a shorted Hf₀.₅Zr₀.₅O₂ FeCAP (Pca21 phase, (001) orientation) with RuAl(110) on both sides (8 cation planes thick, ordered alloy, CsCl-type RuAl strained to fit the film, abrupt single-domain model, polarization counted from cubic fluorite, with 1/2 O added and 1/2 H added for each outermost cation at its top interface, at the top electrode) was studied in RPBE on r²SCAN+rVV10 geometries (remark: the same calculation in r2SCAN+rVV10 missed its lab check; includes any change in the interface's bonding), where its ΔΦB for electrons (P away from electrode − P toward electrode) equals -0.25 eV.
Within LDA on r²SCAN+rVV10 geometries, (001)-oriented polar orthorhombic Hf₀.₅Zr₀.₅O₂ (space group Pca2_1) between short-circuited titanium-terminated TiN(111) electrodes (8 cation planes thick, ordered alloy, rock-salt TiN strained to fit the film, abrupt single-domain model, polarization counted from cubic fluorite, with W in place of all the outermost cations and 1 O added for each outermost cation at its top interface, at the top electrode) (remark: the same calculation in r2SCAN+rVV10 missed its lab check; sensitive to spin; includes any change in the interface's bonding) is found to have a ΔΦB for electrons (P away from electrode − P toward electrode) of -0.09 eV.